Calculated properties

Calculations on the (110) surface of La5PtZn4 (P4/mmm) (10.4 Å film) with DFT-HSE06 yield an E_vac − EF of 2.9 eV.

With DFT-HSE06, we obtain for a (001)-oriented TaAsTe surface (Immm, orthorhombic) (19.3 Å film) an E_vac − EF of 5.0 eV.

Calculations on a (100)-oriented WTi3C4 surface (I4/mmm, tetragonal) (10.7 Å film) with DFT-HSE06 yield an E_vac − EF of 3.8 eV.

With DFT-HSE06, we obtain for a (11-20)-oriented CaYPt4In2 surface (P-6m2, hexagonal) (6.8 Å film) an E_vac − EF of 3.8 eV.

With DFT-PBEsol, we obtain for the (110) surface of Nb5Mo3 (P4/mmm) (11.3 Å film) an E_vac − EF of 4.6 eV.

Calculations on a (110)-oriented Pt3PdNi4 surface (P4mm, tetragonal) (3.8 Å film) with DFT-PBEsol yield an E_vac − EF of 5.5 eV.

With DFT (LDA), we obtain for a sheet of ZrSnS2Te2 (Pm) (2 layers) (remark: doubtful) an E_vac − EF of 5.6 eV.

Calculations on a 2D sheet of TaWMoSe6 (Cm, monoclinic) (2 layers) with DFT-r2SCAN yield an E_vac − EF of 5.5 eV.

Calculations on a (010)-oriented TaPd6Cu5 surface (Cmmm, orthorhombic) (5.9 Å film) with DFT-r2SCAN yield an E_vac − EF of 4.6 eV.

Calculations on a (001)-oriented PtGeSb surface (P21/c, monoclinic) (11.7 Å film) with DFT (LDA) yield an E_vac − EF of 4.7 eV.

Calculations on a neutral Pb monovacancy (VPb) in a sheet of PbZnTe2 (36-atom cell) with DFT-PBEsol (remark: doubtful) yield an E_vac − EF of 5.4 eV.

With DFT-PBEsol, we obtain for a (10-10)-oriented TiMnGaC surface (P63mc, hexagonal) (12.8 Å film) an E_vac − EF of 4.0 eV.

Calculations on a (100)-oriented Mg5HfAu6 surface (C2/m, monoclinic) (7.0 Å film) with DFT-HSE06 yield an E_vac − EF of 4.0 eV.

With DFT-PBEsol, we obtain for a (001)-oriented Zr2TiRh3 surface (Immm, orthorhombic) (7.3 Å film) an E_vac − EF of 3.8 eV.

Calculations on a (11-20)-oriented Fe5Si surface (P-3m1, trigonal) (7.9 Å film) with DFT-r2SCAN yield an E_vac − EF of 4.8 eV.

Calculations on the (110) surface of Nb2IrPd (P4/mmm) (4.0 Å film) with DFT (LDA) yield an E_vac − EF of 4.2 eV.